compound	case	functional	remark	average phonon-defect relaxation rate 1/τ at 2 THz, force-constant change only [ns⁻¹]	average phonon-defect relaxation rate 1/τ at 3 THz, force-constant change only [ns⁻¹]	average phonon-defect relaxation rate 1/τ at 4 THz, force-constant change only [ns⁻¹]	average phonon-defect relaxation rate 1/τ at 6 THz, force-constant change only [ns⁻¹]	average phonon-defect relaxation rate 1/τ at 8 THz, force-constant change only [ns⁻¹]	average phonon-defect relaxation rate 1/τ at 12 THz, force-constant change only [ns⁻¹]
3C-SiC	Gd_C, 1E20 defects/cm3 of charge +3, Gd relaxes away from the ideal site, phonon scattering by carriers not included	PBEsol (partly with r2SCAN force constants) + T-matrix and Boltzmann transport	the same calculation in r2SCAN missed its lab check on dopants that give free carriers; the defect's scattering is probably a little low; from a small supercell, whose images affect the defect strongly	0.60	5.7	150	150	210	200